Simulation summary

Task: estimate the DFT-r2SCAN result for MgTiCuGa in Pmmm.
Answer: DOS within ~0.2 eV of EF 0.535 states/eV per atom, mean magnitude of the group velocity on the Fermi surface 4.120 10⁵ m/s, G_VRH 43.85 GPa, polycrystalline Young's modulus (Hill) 115.1 GPa, Poisson's ratio (Hill) 0.312 and isotropic aggregate VP 5.398 km/s

Task: estimate the DFT-PBEsol result for rhombohedral Co2CuHf4 in R-3m, no. 166 (uniaxial strain ∥ [0001]: -1.2%).
Answer: DOS within ~0.2 eV of EF 1.024 states/eV per atom, E_strained − E_unstrained 0.881 meV atom⁻¹ and uniaxial normal stress (compression negative) -1.293 GPa

Q: What does PET-MAD-S 1.6 (machine-learned potential) give for cubic F6GeNaTl in F-43m, no. 216?
A: The bulk elastic modulus is 35 GPa.

Q: What does DFT-PBEsol give for PbSO3 in P21/m?
A: The electron effective mass is 0.69 m₀.

Task: estimate the DFT-r2SCAN result for tetragonal IrTi8 in I4/mmm, no. 139.
Answer: E_f -0.20 eV/atom

Task: estimate the DFT-HSE06 result for rhombohedral CrGaIrRu in R3m, no. 160 (uniaxial strain ∥ [1-100]: +2%) (remark: doubtful: the result may have an error that comes from the set-up or the analysis).
Answer: maximum site-projected spin moment 2.679 μ_B

Task: estimate the DFT-r2SCAN result for TlNiScF6 in P312.
Answer: E_f -3.06 eV/atom

Q: What does PET-OMat-S (machine-learned potential) give for triclinic Ag2Ga2MgY2 in P-1, no. 2 (ordered P-1 structure)?
A: The E_f is -0.37 eV/atom.